Relaxed structures from a DFT study of a recoiling F atom in AlF3; α-AlF3 structure, bonded to 2 Al, 176-atom cell at 0 K, 49° from pointing at a bonded neighbour, on a line that passes 0.3 Å from the F atom 5.0 Å ahead

They can include metastable forms, forms that only their symmetry keeps from distorting, and reference structures, such as a clean host or a free molecule. Many lattices were held, and may come from another functional. Learned potentials proposed many of the starting structures, and made any amorphous part.

A supercell after a recoil (44 Al and 132 F atoms), relaxed in r2SCAN:
176
Lattice="-7.2661 9.7886 4.1584 -4.8441 -11.1869 4.1584 2.422 4.1951 12.4751" pbc="T T T"
F -0.867 -1.047 1.051
Al -2.309 -1.338 2.09
F -1.321 -2.413 3.137
F -3.734 -1.662 3.128
F -1.87 0.062 3.132
F -3.76 1.767 3.136
F -1.34 2.538 3.128
F -4.301 4.248 3.135
Al -4.701 -2.81 4.139
Al -2.313 1.459 4.166
Al -4.765 5.635 4.171
F -3.839 -5.701 4.739
F -3.253 -3.215 5.11
F -5.221 -9.772 5.21
F -5.796 -7.319 5.21
F -5.755 -3.809 5.197
F -5.089 -1.396 5.231
F -3.285 0.382 5.233
F -5.734 1.097 5.198
F -0.87 1.175 5.208
F -2.759 2.865 5.2
F -5.76 4.581 5.236
F -8.171 5.331 5.209
F -3.321 5.343 5.208
F -5.199 7.054 5.187
F -7.595 2.84 5.265
Al -4.754 -8.357 6.228
Al -7.169 -4.167 6.217
Al -4.737 0.044 6.228
Al 0.118 0.083 6.241
Al -2.325 4.256 6.237
Al -2.258 -4.212 6.254
Al -7.218 4.252 6.299
F -3.757 -4.501 7.224
F -2.003 -2.661 7.213
F -9.251 1.459 7.224
F -4.305 -6.978 7.292
F -6.185 -5.233 7.269
F -8.594 -4.461 7.28
F -6.698 -2.747 7.331
F -8.768 -1.042 7.265
F -6.219 -0.338 7.26
F -1.328 -0.224 7.28
F -4.357 1.455 7.275
F 0.572 1.471 7.279
F -6.198 3.189 7.333
F -1.323 3.175 7.266
F -3.758 3.935 7.273
F -8.686 3.966 7.301
F -6.746 5.66 7.312
F -1.876 5.658 7.278
F -3.751 7.356 7.258
F -6.177 8.145 7.256
F -3.805 -0.979 7.351
Al -7.361 -1.35 8.157
Al -4.731 -5.554 8.273
Al -12.031 -1.343 8.305
Al -2.319 -1.317 8.302
Al -4.746 2.864 8.332
Al 0.113 2.865 8.31
Al -7.147 7.082 8.337
Al -9.802 2.988 8.387
F -8.09 2.088 9.087
F -5.207 -4.043 9.285
F -8.126 -2.473 9.312
F -0.913 -1.72 9.33
F -10.548 -1.643 9.317
F -3.275 2.551 9.33
F -0.356 4.265 9.334
F -5.677 6.776 9.347
F -7.58 8.51 9.338
F -5.733 -6.561 9.372
F -3.321 -5.831 9.361
F -3.405 -2.389 9.359
F -2.741 0.056 9.372
F -10.596 1.679 9.357
F -5.643 1.764 9.426
F -0.868 1.782 9.355
F 1.546 2.568 9.357
F -5.163 4.268 9.373
F -3.286 5.973 9.38
F -5.697 10.173 9.376
F -7.217 -0.252 9.491
F -8.075 6.093 9.461
F -9.095 3.98 9.784
Al -9.598 -2.747 10.379
Al -7.152 1.438 10.359
Al -2.309 1.477 10.392
Al -4.737 5.666 10.413
Al -4.636 -2.904 10.504
F -6.188 -3.058 11.335
F -4.459 -1.336 11.285
F -8.612 1.068 11.346
F -6.885 2.935 11.328
F -3.749 -7.244 11.413
F -3.766 -4.02 11.439
F -1.391 -3.05 11.393
F -9.131 -1.367 11.413
F -11.046 0.325 11.443
F -1.324 0.403 11.425
F -3.758 1.131 11.412
F -1.876 2.871 11.433
F 1.038 4.525 11.444
F -6.165 5.355 11.448
F -1.354 5.351 11.414
F -6.178 8.77 11.447
F -3.75 9.535 11.422
F -6.193 0.487 11.539
F -3.755 4.571 11.457
F -4.285 7.06 11.453
F -8.623 4.857 11.801
Al -9.585 0.048 12.448
Al -2.302 -4.181 12.472
Al -7.177 -4.143 12.474
Al -4.751 0.071 12.472
Al 0.097 0.077 12.48
Al -7.142 4.265 12.512
Al -2.313 4.262 12.489
Al -4.739 8.461 12.483
F -2.881 -2.758 13.377
F -0.912 -1.033 13.438
F -3.32 -0.346 13.407
F -5.678 3.858 13.447
F -3.276 -5.262 13.537
F -5.702 -4.433 13.467
F -7.599 -2.729 13.479
F -5.734 -1.048 13.482
F -8.142 -0.25 13.493
F -10.016 1.469 13.468
F -0.339 1.469 13.517
F -8.115 3.134 13.536
F -3.266 3.162 13.548
F -0.864 3.958 13.515
F -2.777 5.649 13.535
F -5.72 7.396 13.546
F -0.92 7.359 13.502
F -3.312 8.149 13.532
F -5.182 9.873 13.505
F -5.121 1.423 13.576
F -7.447 5.598 13.675
Al -4.746 -5.546 14.547
Al -2.329 -1.406 14.501
Al -7.16 -1.333 14.545
Al -9.571 2.84 14.533
Al -4.714 2.851 14.576
Al -2.331 7.048 14.568
Al -7.152 7.067 14.59
Al -4.741 11.256 14.555
F -1.34 -2.643 15.25
F -1.952 0.099 15.417
F -3.762 -1.699 15.549
F -4.309 -4.158 15.576
F -6.184 -2.436 15.573
F -6.705 0.059 15.594
F -8.61 1.735 15.585
F -6.178 2.543 15.589
F -9.115 4.222 15.584
F -4.337 4.286 15.581
F -3.757 6.743 15.626
F -6.732 8.485 15.573
F -3.76 10.157 15.595
F -6.172 10.946 15.593
F -4.29 12.646 15.593
F -3.749 1.812 15.654
F -6.19 6.031 15.696
Al -4.746 -2.758 16.617
Al -7.169 1.467 16.63
Al -4.754 5.658 16.672
F -5.2 -1.346 17.647
F -7.639 2.88 17.642
F -8.13 5.364 17.58
F -8.141 0.382 17.685
F -5.739 1.166 17.707
F -5.731 4.541 17.702
Al -7.244 4.316 18.68
F -8.699 3.949 19.688
